DFT results

hexagonal La2O3, pair made of a nitrogen atom occupying an oxygen lattice site and a nitrogen atom occupying an oxygen lattice site, charge +2, at a 6-fold site of O and a 4-fold site of O, Cs symmetry, local vibrational mode: the only one, mainly a stretch of N-N
functional: RPBE at r²SCAN's lattice
remark: its lab check passed, but had no case like this
harmonic wavenumber: 1448 cm-1

single S atom inserted into amorphous Ti35Si22N43, in one cell, at the highest saddle of the easiest endless path, with nearby atoms Ti 2.29, Ti 2.30, Si 2.39, Ti 2.46, Si 2.59 Å away
functional: DFT-r2SCAN
remark: a learned potential made the glass
Bader charge of S: -1.19 e
rough partial volume of S: 22.6 Å³
largest displacement of a host atom (one of Si): 1.99 Å

wurtzite ZnO in P63mc, N on O's site next to N on O's site, charge -1, Cs symmetry, local vibrational mode: the 2nd highest of 3, shared by the defect's N and N
functional: DFT-r2SCAN
remark: may lie within the host's longitudinal optical band
share of the mode's kinetic energy (on the defect's N with the longer distance to its nearest Zn): 0.53
share of the mode's kinetic energy (on the defect's N with the shorter distance to its nearest Zn): 0.29
share of the mode's kinetic energy (on a Zn 1.93 Å from the defect's N, the higher in share of 2 such): 0.02
share of the mode's kinetic energy (on a Zn 1.93 Å from the defect's N, the lower in share of 2 such): 0.02
angle of the motion from the c axis (for the defect's N with the longer distance to its nearest Zn): 90 degrees

bare Ge(100), with buckled dimers (p(2×2)), O atom (bonded to C, and to Ge of the surface) of intact adsorbed EtCOOH, coverage 0.78 per nm²
functional: HSE06 ΔSCF on r²SCAN+rVV10 geometries
remark: less sure, as electrons probably drifted into a level that the hole pulls down
core-level O 1s binding energy (from the vacuum level of the adsorbate-free surface, calibrated to one measured line): 537.86 eV